{"formula": "TiN(111) slab capped by a complete O plane in place of the next N plane, with one O–H bond per three capping O atoms", "case": "F atom (bonded to Mo, and to Ti of the surface; accepting an H bond from O; one of 3 alike) of intact adsorbed MoF6, θ = 1.08 nm⁻²", "xc": "r2SCAN ΔSCF on r2SCAN+rVV10 geometries", "remark": "its lab check passed, but had no case like this; an idealized termination; may be in another magnetic state; a bond of the surface opens", "E_B(F 1s) (E_F = 0, calibrated to one experimental line) [eV]": 684.46}
{"formula": "clean (001) face of TiSi2 in the C54 structure", "case": "F atom (bonded to Ti of the surface) of reacted WF6 (split into F4W (on Si and Ti), F (on Si and Ti) and F (on Ti)), θ = 0.64 nm⁻²", "xc": "PBEsol ΔSCF on r2SCAN+rVV10 geometries", "remark": "its lab check passed, but had no case like this; the thin slab distorts; the surface is metastable, as it has a lower form; other products may be lower", "E_B(F 1s) (E_F = 0, calibrated to one experimental line) [eV]": 683.75}
{"formula": "Si(100)-(2×1) with every dimer capped by one OH and one H, the OH groups aligned on one side of the row", "case": "F atom (bonded to 2 Si of the surface) of reacted NF3 (split into N (on Si) and 3 × F (on Si)), θ = 0.85 nm⁻²", "xc": "r2SCAN ΔSCF on r2SCAN+rVV10 geometries", "remark": "other products may be lower", "E_B(F 1s) (adsorbate-free surface E_vac = 0, calibrated to one experimental line) [eV]": 691.84}
{"formula": "monoclinic HfO2 (-111) surface after fluorination (18.3 × 10¹⁴ F atoms/cm²)", "case": "surface F atom (bonded to 2 Hf; 0.3 Å below the adsorbate-free surface's top heavy atom; one of 3 alike) beside intact adsorbed SiMe3(NMe2), θ = 0.76 nm⁻²", "xc": "PBEsol ΔSCF on r2SCAN+rVV10 geometries", "remark": "its lab check passed, but had no case like this; the surface is metastable, as it has a lower form; a bond of the surface opens", "E_B(F 1s) (adsorbate-free surface E_vac = 0, calibrated to one experimental line) [eV]": 692.51}
{"formula": "bare, unpassivated (110) RuAl", "case": "F atom (bonded to Al and Ru of the surface; one of 2 alike) of reacted NF3 (split into N (on Al and Ru) and 3 × F (on Al and Ru)), θ = 1.00 nm⁻²", "xc": "RPBE ΔSCF on r2SCAN+rVV10 geometries", "remark": "its lab check passed, but had no case like this; other products may be lower", "E_B(F 1s) (E_F = 0, calibrated to one experimental line) [eV]": 684.01}
{"formula": "bare α-Al2O3 (0001) substrate", "case": "F atom (bonded to C; F-C 1.33 Å; one of 3 alike) of intact adsorbed hexafluorobutadiene, θ = 0.73 nm⁻²", "xc": "PBEsol ΔSCF on r2SCAN+rVV10 geometries", "remark": "its lab check passed, but had no case like this", "E_B(F 1s) (adsorbate-free surface E_vac = 0, calibrated to one experimental line) [eV]": 692.28}
{"formula": "bare, unpassivated (10-10) AlN", "case": "F atom (bonded to Al of the surface; F-surface Al 1.66 Å) of reacted NF3 (split into N (on N) and 3 × F (on Al)), θ = 1.08 nm⁻²", "xc": "HSE06 ΔSCF on r2SCAN+rVV10 geometries", "remark": "its lab check passed, but had no case like this; other products may be lower", "E_B(F 1s) (adsorbate-free surface E_vac = 0, calibrated to one experimental line) [eV]": 688.25}
{"formula": "gaseous octafluorocyclobutane (C4F8)", "case": "F atom (bonded to C; one of 8 alike), isolated gas-phase molecule", "xc": "HSE06 ΔSCF on r2SCAN+rVV10 geometries", "F 1s ionization potential (IP, relative to vacuum, aligned to one experimental line) [eV]": 694.76, "F 1s binding energy shift relative to F bonded to H in gas-phase HF [eV]": 0.45}
{"formula": "clean W(110)", "case": "F atom (in F3Si; bonded to Si, and to W of the surface; one of 2 alike) of reacted SiF4 (split into F3Si (on W) and F (on W)), θ = 0.88 nm⁻²", "xc": "r2SCAN ΔSCF on r2SCAN+rVV10 geometries", "remark": "its lab check passed, but had no case like this; other products may be lower", "E_B(F 1s) (E_F = 0, calibrated to one experimental line) [eV]": 685.80}
{"formula": "amorphous SiO2 bearing 4.1 OH groups per square nanometer", "case": "F atom (bonded to Si; accepting an H bond from O) of intact adsorbed SiF2, θ = 0.69 nm⁻²", "xc": "PBEsol ΔSCF on r2SCAN+rVV10 geometries", "remark": "its lab check passed, but had no case like this; one small patch, and a learned potential made the glass; the surface is metastable, as it has a lower form; at best metastable, as a reacted form is lower", "E_B(F 1s) (adsorbate-free surface E_vac = 0, calibrated to one experimental line) [eV]": 691.38}
{"formula": "bare Rh(111)", "case": "F atom (bonded to C) of intact adsorbed CF, coverage 1.01 per nm²", "xc": "PBEsol ΔSCF on r2SCAN+rVV10 geometries", "remark": "its lab check passed, but had no case like this", "E_B(F 1s) (E_F = 0, calibrated to one experimental line) [eV]": 685.81}
{"formula": "fluorinated MgO(111), with 13.1 bridging F per nm²", "case": "surface F atom (bonded to 3 Mg; level with the surface's top heavy atom; one of 12 alike)", "xc": "r2SCAN ΔSCF on r2SCAN+rVV10 geometries", "remark": "its lab check passed, but had no case like this", "F 1s ionization potential (IP, relative to vacuum, aligned to one experimental line) [eV]": 692.20}
{"formula": "a-Si3N4 with 4.3 NH2 sites and 4.3 NH sites per nm² of surface", "case": "F atom (bonded to W; one of 5 alike) of intact adsorbed WF6, θ = 0.86 nm⁻²", "xc": "PBEsol ΔSCF on r2SCAN+rVV10 geometries", "remark": "its lab check passed, but had no case like this; one small patch, and a learned potential made the glass; the surface is metastable, as it has a lower form; partly dissociated, with a bond stretched by over 18%; less sure, as electrons probably drifted into a level that the hole pulls down", "E_B(F 1s) (adsorbate-free surface E_vac = 0, calibrated to one experimental line) [eV]": 689.10}
{"formula": "adsorbate-free (111) surface of CoSi2 with Si/Co/Si as its top three atomic layers", "case": "F atom (bonded to C; F-C 1.37 Å; one of 4 alike) of intact adsorbed hexafluorobutadiene, θ = 0.91 nm⁻²", "xc": "RPBE ΔSCF on r2SCAN+rVV10 geometries", "remark": "its lab check passed, but had no case like this; at best metastable, as a reacted form is lower", "E_B(F 1s) (E_F = 0, calibrated to one experimental line) [eV]": 685.87}
{"formula": "bare NiSi(010), in the setting Pnma, whose b is the shortest axis", "case": "F atom (bonded to Si of the surface) of reacted WF6 (split into F5W (on Si) and F (on Si)), coverage 0.89 per nm²", "xc": "PBEsol ΔSCF on r2SCAN+rVV10 geometries", "remark": "its lab check passed, but had no case like this; the thin slab distorts; the surface is metastable, as it has a lower form; other products may be lower", "E_B(F 1s) (E_F = 0, calibrated to one experimental line) [eV]": 685.01}
{"formula": "(110) surface of molybdenum with a 2×1 superstructure of oxygen in threefold hollows at half-monolayer coverage", "case": "F atom (bonded to C; one of 3 alike) of intact adsorbed CF3COOH, θ = 0.89 nm⁻²", "xc": "r2SCAN ΔSCF on r2SCAN+rVV10 geometries", "remark": "its lab check passed, but had no case like this; at best metastable, as a reacted form is lower", "E_B(F 1s) (E_F = 0, calibrated to one experimental line) [eV]": 688.27}
{"formula": "amorphous InGaZnO4 bearing 6.9 OH groups per square nanometer", "case": "F atom (bonded to Ga and Zn of the surface) of reacted F2 (split into F (on Ga and Zn) and F (on Ga)), θ = 0.86 nm⁻²", "xc": "HSE06 ΔSCF on r2SCAN+rVV10 geometries", "remark": "its lab check passed, but had no case like this; one small patch, and a learned potential made the glass; the surface is metastable, as it has a lower form; other products may be lower", "E_B(F 1s) (adsorbate-free surface E_vac = 0, calibrated to one experimental line) [eV]": 688.57}
{"formula": "bare Ir(111)", "case": "F atom (bonded to Si; one of 2 alike) of intact adsorbed SiF2, coverage 0.98 per nm²", "xc": "RPBE ΔSCF on r2SCAN+rVV10 geometries", "remark": "its lab check passed, but had no case like this", "E_B(F 1s) (E_F = 0, calibrated to one experimental line) [eV]": 684.96}
{"formula": "bare monoclinic-phase ZrO2 (-111) substrate", "case": "F atom (in C4F4; bonded to C, and to Zr of the surface) of reacted hexafluorobutadiene (split into C4F4 (on O and Zr) and 2 × F (on Zr)), θ = 0.75 nm⁻²", "xc": "r2SCAN ΔSCF on r2SCAN+rVV10 geometries", "remark": "its lab check passed, but had no case like this; other products may be lower", "E_B(F 1s) (adsorbate-free surface E_vac = 0, calibrated to one experimental line) [eV]": 691.59}
{"formula": "bare Ru(0001)", "case": "F atom (bonded to C, and to Ru of the surface; F-C 1.48 Å, F-surface Ru 2.24 Å) of intact adsorbed hexafluorobutadiene, coverage 0.99 per nm²", "xc": "r2SCAN ΔSCF on r2SCAN+rVV10 geometries", "remark": "its lab check passed, but had no case like this", "E_B(F 1s) (E_F = 0, calibrated to one experimental line) [eV]": 685.18}
{"formula": "clean Cu(111)", "case": "F atom (bonded to 2 Cu of the surface; one of 3 alike) of reacted SF6 (split into F3S (with no bond to the surface) and 3 × F (on Cu)), θ = 1.14 nm⁻²", "xc": "RPBE ΔSCF on r2SCAN+rVV10 geometries", "remark": "its lab check passed, but had no case like this; other products may be lower", "E_B(F 1s) (E_F = 0, calibrated to one experimental line) [eV]": 683.17}
{"formula": "clean Co(0001)", "case": "F atom (in F5Mo; bonded to Mo, and to Co of the surface; F-Mo 1.94 Å, F-surface Co 2.10 Å; one of 2 alike) of reacted MoF6 (split into F5Mo (on Co) and F (on Co)), θ = 1.19 nm⁻²", "xc": "r2SCAN ΔSCF on r2SCAN+rVV10 geometries", "remark": "its lab check passed, but had no case like this; other products may be lower", "E_B(F 1s) (E_F = 0, calibrated to one experimental line) [eV]": 684.04}
{"formula": "gaseous carbonyl fluoride (COF2)", "case": "F atom (bonded to C; one of 2 alike), isolated molecule", "xc": "HSE06 ΔSCF on r2SCAN+rVV10 geometries", "F 1s ionization potential (IP, relative to vacuum, aligned to one experimental line) [eV]": 695.55, "F 1s binding energy shift relative to F bonded to H in gas-phase HF [eV]": 1.24}
{"formula": "gaseous hexafluoroacetylacetone (enol) (Hhfac)", "case": "F atom (bonded to C; F-C 1.35 Å; one of 3 alike), isolated gas-phase molecule", "xc": "HSE06 ΔSCF on r2SCAN+rVV10 geometries", "F 1s ionization potential (IP, relative to vacuum, aligned to one experimental line) [eV]": 694.48, "F 1s binding energy shift relative to F bonded to H in gas-phase HF [eV]": 0.17}